DFT results

compound, symmetry, functional, result
AcFeSbO6, P-31c, r2SCAN+U, effective mass of holes in the a–b plane 3.0 m_0; effective hole mass along the crystallographic c axis 2.0 m_0
HgMn(SCN)4, I-4, DFT (r2SCAN), effective mass of holes in the a–b plane 14 m_0; effective hole mass along the crystallographic c axis 5.0 m_0
CsS3, P-1, r2SCAN+rVV10, hole effective mass mh* at 24° to the [110] axis 2.8 m_0; hole effective mass mh* at 12° to the [011] axis 5.0 m_0; hole effective mass mh* at 20° to the [1−11] axis 8.7 m_0
LiScGe2O6, P21/c, DFT (r2SCAN), b-axis hole effective mass 5.1 m_0; mh* (6° from c*) 5.3 m_0; hole mass 6° off the a-axis 24 m_0
K2AgMnBr5, Cmc21, r2SCAN+U+rVV10, hole eff. mass (a direction) 4.4 m_0; effective hole mass along the crystallographic c axis 7.0 m_0; b-axis hole effective mass 16 m_0
Tl2CeGeS4, P2/m, r2SCAN+rVV10, hole effective mass mh* at 15° to the [101] axis 0.29 m_0; b-axis hole effective mass 0.56 m_0; hole effective mass mh* at 10° to the [10−1] axis 1.7 m_0
NaInUCl6, P-31c, r2SCAN+U, effective mass of holes in the a–b plane 1.2 m_0; effective hole mass along the crystallographic c axis 2.6 m_0
Sc(BF4)3, P63/m, DFT (r2SCAN), effective hole mass along the crystallographic c axis 44 m_0
CrVS3, R-3, DFT (r2SCAN), effective mass of holes in the a–b plane 2.7 m_0; effective hole mass along the crystallographic c axis 1.3 m_0
LiAgS, Fddd, DFT (r2SCAN), hole eff. mass (a direction) 0.24 m_0; b-axis hole effective mass 2.1 m_0; effective hole mass along the crystallographic c axis 4.1 m_0
Sr14Fe14O39, P1, r2SCAN+U, mh* (7° from b) 2.5 m_0; hole effective mass at 7° from the normal to the bc plane 6.3 m_0; mh* (5° from c*) 40 m_0
TlInMo2O8, Pnma, DFT (r2SCAN), hole eff. mass (a direction) 1.1 m_0; effective hole mass along the crystallographic c axis 4.5 m_0; b-axis hole effective mass 6.5 m_0
Sr2SbH, P4/nmm, r2SCAN+rVV10, effective mass of holes in the a–b plane 0.64 m_0; effective hole mass along the crystallographic c axis 0.82 m_0
Y2HfSe5, Pnma, DFT (r2SCAN), effective hole mass along the crystallographic c axis 0.46 m_0; b-axis hole effective mass 0.74 m_0; hole eff. mass (a direction) 0.86 m_0
Rb3TiF7, P4/mbm, DFT (r2SCAN), effective mass of holes in the a–b plane 4.3 m_0; effective hole mass along the crystallographic c axis 17 m_0
BaEr2CoO5, Immm, r2SCAN+U, hole eff. mass (a direction) 2.0 m_0; effective hole mass along the crystallographic c axis 8.9 m_0; b-axis hole effective mass 18 m_0